When the recoil ejection of H2O from the surface of rearranged form of amorphous HfO2 with F, then modified (added HF: 1.7 per nm²) (kick along the outward normal to the group H2O as a whole, which has 1 O-Hf bond to the surface and whose O lies 0.58 Å below the highest atom, 1.19 nm² cell at 0 K, one trajectory after a recoil of 1.717 eV) is calculated with r2SCAN molecular dynamics (remark: may be off, as the trajectory didn't conserve energy well; a learned potential made the glass), the potential energy gained by the system at time 13.3 fs is 0.46 eV, the potential energy gained by the system at time 28.3 fs is 0.91 eV, the potential energy gained by the system at time 47.8 fs is 1.14 eV and the potential energy gained by the system at time 71.8 fs is 1.27 eV.
We ran r2SCAN+rVV10 on an isolated Co adatom on clean β-Si3N4(0001) (remark: the adatom is metastable, as it's lower once it enters or rearranges the surface; the surface is metastable, as it has a lower form) and found that its shortest adatom–N bond length at the global-minimum site is 1.93 Å, its vertical distance above the outermost atom of the clean surface, at the minimum-energy site is 0.16 Å, its Bader charge at the most stable site is 0.78 e and its unsigned Hirshfeld spin moment of the adatom in its ground-state adsorption site is 1.96 μB.